DFT results

When In2Te (P-3m1) is calculated with HSE06 hybrid DFT (remark: doubtful), the mean density of states in a window of roughly ±0.4 eV centred on EF is 0.230 states/eV per atom.
When La5Ir2Zn5(100) (C2/m, no. 12) (t_film = 11.5 Å) is calculated with MS-PBEl, the mean density of states in a window of roughly ±0.2 eV centred on EF is 0.851 states/eV per atom.
We ran HSE06 hybrid DFT on a substitutional gallium impurity at the germanium site in Ca2PtGe3 (P6/mmm, no. 191) (substituted fraction x = 1/12) and found that its mean density of states in a window of roughly ±0.4 eV centred on EF is 0.248 states/eV per atom.
We ran HSE06 hybrid DFT on SrMnNiGe2(100) (I-4m2, no. 119) (t_film = 8.3 Å) and found that its computed VBM–CBM gap is 0.00 eV.